Simulation summary

formula & case & functional & remark & energy of the adsorbed products relative to the separated reactants, before desorption [eV] \\
\hline
beta-Si3N4 (0001) surface, 6.0 NH2/nm² + 6.0 NH/nm² & reaction N-AlCl2* + NH3 + NH3 → N-AlCl(NH2)* + NH3·HCl (co-reactant's ligand exchange; following N-H* + AlCl3 → N-AlCl2* + HCl; the grafted Al is bonded to one N and two NH2 of the surface), cell cross-section 1.50 nm² parallel to the surface & rev-vdW-DF2//r²SCAN+rVV10 & not checked against measurements; other bonds change too & -0.54 \\